Sm2MgTiO6 (P21/c): theory against experiment

### Static dielectric constant
| source | value | notes |
|---|---|---|
| expt. | 25 | ceramic, at 10 GHz |
| r2SCAN+U | 22.7 | calculated |